Task: estimate the HSE06 ΔSCF result for a C atom (bonded to 4 Si at 1.89 to 1.99 Å; 3.0 Å from the defect's centre; 1.9 Å into the 4H-SiC from the interface) at a C vacancy (charge 0; 3.7 Å into the 4H-SiC from the interface) in a stack of 4H-SiC(11̄00) with an overlayer of SiO₂ (remark: atoms' shifts narrowly missed their lab check; one small model of the interface).
Answer: ΔEB(C 1s) relative to the mean EB inside the 4H-SiC without the defect 0.33 eV

Task: estimate the rev-vdW-DF2 result for an ordered monolayer of the phosphonic acid C6H2F5O3P (R-PO(OH)2 → RPO3H* + ½ H2, R = pentafluorophenyl) on clean Ta(110) (3.26 molecules per nm², 2 per cell) (remark: this kind of calculation missed its lab check).
Answer: d_SAM (top uncoated-surface atom to top adsorbate atom, excl. H) 7.5 angstrom

Task: estimate the PW6B95-D3(BJ)//ωB97X-D3(BJ) result for the gas-phase ligand exchange RhF6 + In(CH3)3 → Rh(CH3)F5 + In(CH3)2F (remark: not checked against measurements; a species has a lower, rearranged form; a species is a high-lying quartet, not what would really form).
Answer: 298 K reaction enthalpy -200.4 kJ/mol

Q: What does RPBE give for Sn_6/C54-TiSi₂(001) (bare) (unreacted with the surface) (remark: the same calculation in r2SCAN+rVV10 missed its lab check; the thin slab distorts; the surface is metastable, as it has a lower form)?
A: The energy of the heaped or upright form relative to the flat-lying form is 0.74 eV.

Q: What does HISS give for regular Si-O bonding site near the all-amorphous interface of HfO₂ on SiO₂ (1.3 Å into the amorphous SiO2 from interface 1, total charge 0, reaction: among the atoms of Si-O + NH3, a step that breaks Hf-O, Hf-O, Si-O, Si-N and N-H and forms Si-N and O-H) (remark: one path at one site in one model; a more direct path may be much lower; may include a change elsewhere in the stack; not checked against measurements)?
A: The forward energy barrier is 1.56 eV and the activation energy of the reverse reaction is 1.20 eV.

Task: estimate the RPBE//rev-vdW-DF2 result for the reaction Ir(C2H4)2(acac)* → Ir(C2H4)2* + acac* on Ir(111) precovered with 5.6 CO per nm² (1.61 nm² cell, acac: acetylacetonate) (remark: DFT didn't follow the whole path; it binds differently on the clean surface).
Answer: ΔΔE_TS (covered − clean, each vs. gas phase) 2.25 eV

Task: estimate the optB88-vdW//rev-vdW-DF2 result for the Langmuir–Hinshelwood step HCOOH* + F* → HCOO* + HF* on the (321) surface of Mo precovered with 10.8 F per nm² (1.11 nm² cell) (remark: not checked against measurements).
Answer: reaction energy with each species adsorbed separately 0.17 eV

Task: estimate the r²SCAN result for N on O's site near the interface of amorphous Al2O3 on amorphous InGaZn4O7 (1.0 Å into the amorphous InGaZn4O7 from interface 1, at a site bonded to 1 Al + 2 Ga + 1 Zn) (remark: one site in one model; includes a wider rearrangement of the stack; not converged with the cell's size; the same calculation in HSE06 missed its lab check).
Answer: defect effective U parameter centered on charge state +3 0.62 eV

Q: What does r2SCAN + harmonic transition-state theory give for an As dangling bond (backed by one As, one Ga and one In) near the interface of Al2O3 on As-terminated In0.5Ga0.5As(001) (1.3 Å into the In0.5Ga0.5As from interface 1, the upper As-terminated (001) face of In0.5Ga0.5As against Al2O3, total charge 0, reaction: among the atoms of As-H + HCl, a step that breaks As-H and As-H and forms H-H) (remark: one path at one site in one model; a more direct path may be much lower; only H's modes are counted, with one too many at the saddle; no tunnelling; not checked against measurements)?
A: The kf,H/kf,D at 125 °C is 1.4, the kf,H/kf,D at 400 °C is 1.2, the reverse H/D kinetic isotope effect at 125 °C is 1.6 and the reverse H/D kinetic isotope effect at 400 °C is 1.5.

Task: estimate the r²SCAN result for a pair made of carbon incorporated on the arsenic sublattice and selenium incorporated on the arsenic sublattice in zinc-blende gallium monoarsenide (charge 0) (remark: such values missed their lab check; one k-point can split like atoms by about 0.3 eV).
Answer: As 3d core-electron binding energy shift ΔCEBE referenced to defect-free bulk (initial-state model, mean of 2 atoms at a distance of 3.4 Å from the defect centre) 0.00 eV, As 3d core-electron binding energy shift ΔCEBE referenced to defect-free bulk (initial-state model, mean of 4 atoms at a distance of 5.2 Å from the defect centre) -0.11 eV and initial-state As 3d core-level binding energy shift relative to the pristine crystal for an atom 5.9 Å from the defect center -0.11 eV

Q: What does r2SCAN+rVV10 on rev-vdW-DF2 geometries give for an ordered monolayer of the carboxylic acid C19H38O2 (R-COOH → RCOO* + ½ H2, R = octadecyl) on bare θ-TaN(0001), Ta termination (4.48 molecules per nm², 1 per cell) (remark: not checked against measurements; the uncoated surface has a lower, rebuilt form; a carboxylate has bent over, and binds through its carbon too)?
A: The reaction energy per molecule relative to the uncoated surface and gas-phase molecules (negative = favorable) is -4.85 eV.

Q: What does DD-r2SCAN give for Ti on Y's site in cubic Y2O3 [Ia-3] (in its lowest form at each charge) (remark: not checked against measurements)?
A: The relaxation volume in charge state -1 with the Fermi level at the valence band maximum is -3.1 Å3 and the relaxation volume in charge state -1 with the Fermi level at the conduction band minimum is -7.8 Å3.

Q: What does LC-ωPBE give for near-interface V_O, SiO₂ on the polar faces of Al₀.₂₅Ga₀.₇₅N (5.9 Å into the amorphous SiO2 from interface 1, the metal face, (0001), of Al0.25Ga0.75N against SiO2, total charge 0, reaction: among the atoms of Si-Si + a free H atom, a step that forms Si-H) (remark: one path at one site in one model; a more direct path may be much lower; a doubtful saddle; no saddle lies above both ends; not checked against measurements)?
A: The activation energy of the reverse reaction is 3.35 eV.

Q: What does DD-PBE0 on r2SCAN geometries give for a single interstitial Sb atom in a-AlN (charge +3, Fermi level at mid-gap, mean over cells' lowest sites) (remark: not checked against measurements; a learned potential made the glass)?
A: The solution energy (atomic Sb reference) is 1.61 eV.

Q: What does HSE06 on r2SCAN geometries give for an O atom (bonded to 1 In and 3 Zn; to 2 In and 2 Zn without the defect; 3.55 Å from the defect) at interstitial H (charge -1; as a hydroxyl; nearest metals Ga at 2.4 Å, Ga at 2.6 Å, Ga at 2.6 Å, Zn at 2.7 Å and Zn at 2.8 Å) in amorphous In-Ga-Zn oxide (In:Ga:Zn = 1:1:4) (remark: such values missed their lab check; a learned potential made the glass; it may ionize in a larger cell; metals trap two of the electrons, and in HSE06 such forms are almost never as stable as charge +1; includes a lasting rearrangement of the glass)?
A: The C_Q (e²qQ/h) of ¹⁷O is -2.50 MHz.

Q: What does r2SCAN-D4/SMD//B3LYP-D4 give for the aqueous cleavage of the Ge-O bond of Ge(GeH3)3-OH (a cluster model of germanium) by HF2⁻ (3 further explicit waters, etchant at 1 mol/L, associative path) (remark: this method missed its lab check; the change with temperature is unreliable)?
A: The decadic logarithm of the Eyring–Polanyi rate per bond in s⁻¹ at 80 °C with etchant at 1 mol dm⁻³ is 5.2.

Task: estimate the harmonic transition-state theory on optB88-vdW//rev-vdW-DF2 result for the reaction cyclo[CH(O)CH2CH2CHCHCH2CH2CH]* + O* → cyclo[C(O)CH2CH2CHCHCH2CH2CH]* + OH* on Pt(111) (remark: the same calculation in rev-vdW-DF2 missed its lab check on barriers).
Answer: lg(kf/s⁻¹) at 200 °C, site-normalised, unit coverages -1.5, lg(kf/s⁻¹) at 300 °C, site-normalised, unit coverages 1.1, lg(kf/s⁻¹) at 400 °C, site-normalised, unit coverages 2.9 and lg(k_rev/s⁻¹) at 300 °C, site-normalised, unit coverages -7.0

Q: What does r2SCAN ΔSCF on r2SCAN+rVV10 geometries give for an O atom (bonded to Ru; accepting an H bond from O) of intact adsorbed RuO4 on hydroxyl-terminated monoclinic HfO₂ (1̄11) (terminal OH: 2.3 nm⁻², bridging OH: 2.3 nm⁻², H₂O: 2.3 nm⁻²) (coverage 0.76 per nm²) (remark: its lab check passed, but had no case like this; a bond of the surface opens; less sure, as electrons probably drifted into a level that the hole pulls down)?
A: The binding energy Eb of the oxygen 1s level with respect to the vacuum level of the surface without adsorbates (calibrated to one measured line) is 535.39 eV, the O 1s core-level shift with respect to the substrate line is 0.66 eV and the relaxation contribution to the O 1s chemical shift with respect to the substrate peak is -1.21 eV.

Q: What does HSE06 ΔSCF give for an In atom (bonded to 5 O at 2.06 to 2.31 Å and 1 F at 2.27 Å; bonded to the added F; 6.6 Å into the amorphous In3GaZn2O8 from the other interface) at an O vacancy with added 2 F (charge 0; 6.6 Å into the amorphous In3GaZn2O8 from the interface) in a stack of bilayer of a-Al₂O₃ on top of a-In₃GaZn₂O₈ (remark: atoms' shifts narrowly missed their lab check; one small model of the interface; includes a wider rearrangement of the stack)?
A: The In 3d CLS vs. mean BE inside defect-free a-In₃GaZn₂O₈ is 0.04 eV.

Q: What does r2SCAN-D4/SMD//B3LYP-D4 with no outer waters give for the aqueous conversion of [Pb(C4H3O6)(H2O)]⁻ (distorted seesaw, singlet, ligand bound by 1 alcohol O, 1 alcohol OH and 1 carboxyl O, protonated at coordinated alcohol O) to [Pb(C4H3O6)]⁻ (trigonal pyramidal, singlet, ligand bound by 1 alcohol O and 2 carboxyl O, protonated at alcohol O) (balanced by liquid water; ligand, in any protonation state: L-tartrate) (remark: not checked against measurements)?
A: The standard Gibbs free energy change at 25 °C is -10.1 kJ/mol.

Task: estimate the optB88-vdW//rev-vdW-DF2 result for Ru(dmbd)(CO) adsorbed on Al/Ru-terminated RuAl(110) (dmbd: 2,3-dimethylbutadiene) (remark: the same calculation in rev-vdW-DF2 missed its lab check).
Answer: E_form using solid Ru and CH₄, H₂O and H₂ gases as references 5.47 eV

Task: estimate the ωB97M-V/SMD//B3LYP-D4 result for the sixth transition state in the aqueous cleavage of the Si-N bond of Si(OSiH3)(NH2)2-NHSiH3 (a cluster model of silicon oxynitride) by water (helped by NH3) (3 further explicit waters, etchant at 1 mol/L, associative path; at this point: Si-N breaks).
Answer: Wiberg bond index of the Si–N bond to the leaving group 0.20, IAO charge on the central Si atom 1.77 e and IAO atomic charge on the departing N atom -0.97 e

Task: estimate the HSE06 result for interstitial oxygen in ordered Ga₀.₂₅Al₀.₇₅P [No. 215] (an ordered alloy) (remark: a lower state may be missing; this method missed its lab check).
Answer: transition level (0/2-) above Ev 1.67 eV and transition level (0/2-) below Ec 0.63 eV

Task: estimate the DD-PBE0 on HSE06 geometries result for a pair made of aluminum incorporated on the boron sublattice and a nitrogen vacancy in h-boron nitride [No. 194] (at the measured lattice, charge 0, spin 1/2, about C2 symmetry, nucleus: Al with 2 N at 1.79 Å, part of the defect, 2.19 Å from the atom with the most spin) (remark: the isotropic part lacks core polarization).
Answer: isotropic ²⁷Al HFCC -109 MHz and ²⁷Al anisotropic hyperfine constant b (A∥ = a + 2b) 18.5 MHz